DFT results

- rhombohedral ScTi2VO6 (scandium titanium vanadium oxide) (R3, rhombohedral), R3 order with 88% unlike pairs: r²SCAN magnetization M 0.40 μ_B/atom
- CoPd4In5 (P4/mmm): MS-B86bl magnetization M 0.11 μ_B/atom
- hexagonal manganese triiodide (P6_3/mcm, hexagonal), spins 90° spiral: HSE magnetization M 0.00 μ_B/atom
- cubic chromium trioxide (Pm-3m, cubic): r²SCAN-L (remark: not the ground state) magnetization M 0.64 μ_B/atom
- trigonal TlNiRhCl6 (thallium nickel rhodium chloride) (P-31m, trigonal): HSE magnetization M 0.22 μ_B/atom
- cubic HfMnIrGe (hafnium manganese iridium germanide) (F-43m, cubic), on the lattice of TiMnIrGe: DFT-LDA magnetization M 0.00 μ_B/atom
- hexagonal Mn5Ge3 (P63/mcm): GGA-PBEsol magnetization M 1.54 μ_B/atom [observed: saturation moment per atom = 1.56 μB (D8_8, 0 K)]
- hexagonal intermetallic UFeSn (P-62m, hexagonal): r²SCAN (remark: doubtful) magnetization M 0.39 μ_B/atom
- trigonal intermetallic Fe5Pb (P-3m1, trigonal): AM05 magnetization M 2.02 μ_B/atom
- orthorhombic intermetallic FeCo4Pd2Pt3 (Pmm2, orthorhombic), at 5 GPa: GGA-PBEsol magnetization M 1.19 μ_B/atom
- rhombohedral intermetallic MgSmPd4In2 (R-3m, rhombohedral): LDA (VWN) magnetization M 0.71 μ_B/atom
- tetragonal intermetallic Ti4RhCo3 (P4/mmm, tetragonal): TASK magnetization M 0.42 μ_B/atom
- cubic K2VBr6 (potassium vanadium bromide) (Fm-3m, cubic), spins alternating (111) planes: GGA-PBEsol magnetization M 0.00 μ_B/atom
- cubic Cs4MoS4 (cesium molybdenum sulfide) (P-43m, cubic), on the lattice of Rb4MoS4: AM05 magnetization M 0.22 μ_B/atom
- Fe7Rh3PdNi3 (P4mm), on the lattice of Fe7Co3PdNi3: GGA-PBEsol magnetization M 1.41 μ_B/atom
- trigonal Pt4S6Se4V (P3m1, trigonal): rev-vdW-DF2 magnetization M 0.08 μ_B/atom
- monoclinic intermetallic Ru4Rh3Co (Pm, monoclinic), +1.6% biaxial strain in the (001) plane: r²SCAN magnetization M 0.32 μ_B/atom
- rhombohedral BaMoCl6 (barium molybdenum chloride) (R-3, rhombohedral): DFT-LDA magnetization M 0.25 μ_B/atom
- VAu3 (Pm-3m), on the lattice of VPt3: r²SCAN magnetization M 0.91 μ_B/atom
- cubic TiFe2Si (titanium iron silicide) (Fm-3m, cubic), on the lattice of TiFe2Ge: DFT-LDA magnetization M 0.00 μ_B/atom
- tetragonal intermetallic La2FeIr4Pb3 (P-4m2, tetragonal): HSE magnetization M 0.33 μ_B/atom
- tetragonal intermetallic Fe4Pd3Ni (I4/mmm, tetragonal), +1.6% biaxial strain in the (001) plane, other dimensions held: GGA-PBEsol magnetization M 1.64 μ_B/atom
- monoclinic nickel phosphorus trisulfide (C2/m, monoclinic): r²SCAN+rVV10 magnetization M 0.00 μ_B/atom
- trigonal Cs2LiCrF6 (cesium lithium chromium fluoride) (P-3m1, trigonal): r²SCAN magnetization M 0.30 μ_B/atom